| Compound | Method | Remark | Log10 of the rate constant in cm³ molecule⁻¹ s⁻¹ (100 °C, high-pressure limit) | Log10 of the rate constant in cm³ molecule⁻¹ s⁻¹ (200 °C, high-pressure limit) | Log10 of the rate constant in cm³ molecule⁻¹ s⁻¹ (300 °C, high-pressure limit) | Log10 of the rate constant in cm³ molecule⁻¹ s⁻¹ (400 °C, high-pressure limit) |
|---|---|---|---|---|---|---|
| gas-phase conversion of TiCl3F to TiCl2F2 via protonolysis by HF with release of HCl | transition-state theory with Eckart tunneling on ωB97M-V//ωB97X-D3(BJ) | this method missed its lab check on rates | -17.3 | -16.4 | -15.8 | -15.3 |
| the gas-phase protolysis HfI4 + H2O2 → Hf(OOH)I3 + HI | transition-state theory with Eckart tunneling on r2SCAN-D4//ωB97X-D3(BJ) | the same calculation in ωB97M-V missed its lab check on rates | -13.0 | -13.2 | -13.3 | -13.3 |